Computed values

- o-HfO2 (No. 29), complex of substitutional Ta on the Hf site and substitutional Y on the Hf site, charge -1, spin 1/2, about C1 symmetry, nucleus: O with 3 Hf at 2.13 to 2.25 Å and 1 Ta at 2.14 Å, 2.14 Å from the atom with the most spin: r2SCAN on HSE06 geometries (remark: the electron may be partly the host's own; in a test radical the isotropic part was over 25% off the all-electron value) ¹⁷O isotropic hyperfine coupling constant -2.71 MHz, axial component of the ¹⁷O hyperfine tensor, (A∥ − A_iso)/2 -3.30 MHz
- theta-Al2O3, complex of substitutional Ga on the Al site and substitutional Mg on the Al site, charge 0, spin 1/2, on the Al site with 4 O at a mean 1.77 Å and the Al site with 6 O at a mean 1.93 Å, about C1 symmetry, nucleus: O with 3 Al at 1.77 to 1.87 Å, 2.65 Å from the atom with the most spin: DD-PBE0 on HSE06 geometries (remark: HSE06, which gave the structure, may spread the hole too far) ¹⁷O isotropic hyperfine coupling constant -9.62 MHz, axial component of the ¹⁷O hyperfine tensor, (A∥ − A_iso)/2 -7.37 MHz, ¹⁷O NQCC 4.01 MHz, ∫(ρ↑ − ρ↓) dV over the atom's Voronoi cell 0.039 electrons
- HfZrO4 (No. 7), complex of substitutional La on the Hf site and substitutional N on the O site, polar orthorhombic phase, Hf and Zr in alternate (001) planes, charge +1, spin 1/2, on the O site with 2 Hf and 2 Zr at a mean 2.19 Å, about C1 symmetry, nucleus: O with 2 Hf at 2.11 to 2.25 Å and 2 Zr at 2.16 to 2.38 Å, 2.63 Å from the atom with the most spin: PBEsol on HSE06 geometries (remark: this charge is never the stable one) ¹⁷O isotropic hyperfine coupling constant -2.43 MHz, axial component of the ¹⁷O hyperfine tensor, (A∥ − A_iso)/2 -3.13 MHz, ¹⁷O NQCC 1.02 MHz, ∫(ρ↑ − ρ↓) dV over the atom's Voronoi cell 0.019 electrons
- monoclinic ZrO2, substitutional S on the O site, charge +3, spin 1/2, on the O site with 3 Zr at a mean 2.09 Å, about C1 symmetry, nucleus: O with 1 S at 1.64 Å and 3 Zr at 2.25 to 2.38 Å, 1.64 Å from the atom with the most spin: r2SCAN on HSE06 geometries (remark: this charge is never the stable one; in a test radical the isotropic part was over 25% off the all-electron value) ¹⁷O isotropic hyperfine coupling constant -20.2 MHz, axial component of the ¹⁷O hyperfine tensor, (A∥ − A_iso)/2 -19.1 MHz
- monoclinic Ga2O3, complex of substitutional Fe on the Ga site and substitutional Ge on the Ga site, charge 0, spin 2, on the Ga site with 4 O at a mean 1.84 Å and the Ga site with 6 O at a mean 2.00 Å, about C1 symmetry, nucleus: O with 1 Ge at 1.73 Å, 1 Ga at 1.97 Å and 1 Fe at 2.13 Å, 2.13 Å from the atom with the most spin: r2SCAN on HSE06 geometries (remark: in a test radical the isotropic part was over 25% off the all-electron value) ¹⁷O isotropic hyperfine coupling constant -13.7 MHz, axial component of the ¹⁷O hyperfine tensor, (A∥ − A_iso)/2 -1.66 MHz